Simulation summary

the gas-phase protolysis Co(acac)2 + HCOOH → Co(HCOO)(acac) + Hacac, Hacac: acetylacetone (enol), acac: acetylacetonate; PBE0-D3(BJ)//ωB97X-D3(BJ) (remark: the same calculation in ωB97M-V missed its lab check on transition metals' reaction enthalpies); ΔH_rxn at 298 K 36.0 kJ/mol
OH-terminated amorphous InGaZnO₄ (6.9 OH nm⁻²), N atom (in a molecule with no bond to the surface; bonded to H and 2 Si; accepting an H bond from O, donating an H bond to O) of intact adsorbed SiMe3(NHSiMe3), at a coverage of 0.86/nm²; HSE06 ΔSCF on r²SCAN+rVV10 geometries (remark: its lab check passed, but had no case like this; one small patch, and a learned potential made the glass; the surface is metastable, as it has a lower form); N 1s binding energy (referenced to the vacuum level of the adsorbate-free surface, calibrated to one measured line) 402.62 eV
dehydrated amorphous SiO₂ with strained, exposed Si sites and 1.4 free OH/nm², C atom (bonded to H, O and C) of intact adsorbed benzaldehyde, at a coverage of 0.69/nm²; PBEsol ΔSCF on r²SCAN+rVV10 geometries (remark: not checked against measurements; one small patch, and a learned potential made the glass; the surface is metastable, as it has a lower form; at best metastable, as a reacted form is lower; less sure, as electrons probably drifted into a level that the hole pulls down); core-level C 1s binding-energy shift (relative to C bonded to H, O and C in gaseous benzaldehyde) 0.53 eV
Re/o-ZrO₂/Re stack in short circuit ((001)-oriented Pca2_1 film, (0001)-oriented metal), 8 cation planes thick, hcp Re strained to fit the film, abrupt single-domain model, polarization counted from cubic fluorite, planes counted from the interface that the polarization points away from; r²SCAN+rVV10 (remark: not checked against measurements; the electrode is strained by up to 6.0%); N(EF) in cation plane 7 0.0049 per eV per cation; N(EF) in cation plane 8 0.10 per eV per cation
tricarbonyl(1,3-cyclohexadiene)ruthenium adsorbed on Mo(110), with half a layer of O in threefold hollows (2×1), coverage 0.89 per nm², intact; r²SCAN+rVV10 (remark: at best metastable, as a reacted form is lower in r2SCAN+rVV10); energy cost of deforming the surface to its adsorbed geometry 0.72 eV; deformation energy of the adsorbate 2.86 eV; interaction energy between the distorted adsorbate and distorted surface -5.28 eV; nonlocal vdW term of the adsorption energy -1.01 eV
SiO2 on Si(001) under 1.5% biaxial tension, O atom (bonded to 2 Si at 1.63 to 1.65 Å with an angle of 132°; 3.4 Å from the defect's centre; 1.7 Å into the amorphous SiO2 from the interface) at an O vacancy (charge 0; 0.3 Å into the Si from the interface) in a stack; r²SCAN ΔSCF on HSE06 geometries (remark: atoms' shifts narrowly missed their lab check; one small model of the interface); change in the same atom's O 1s binding energy on introducing the defect 0.03 eV
Hf-substituted wurtzite AlN (cation-site fraction 18.8%) with compensating cation vacancies (cation-site fraction 6.25%), no applied stress, one SQS realization with cell contents Al₃₆Hf₉N₄₈; r²SCAN+rVV10; Bader charge of Al (average) 2.50 e; Bader charge of Hf (average) 2.35 e; Bader charge of N (average) -2.31 e
single Mg atom on suspended single-layer 1H-NbS₂ with one V_S in the top face, activated state for permeation through the membrane; rev-vdW-DF2; sheet distortion energy (E_dist) 3.74 eV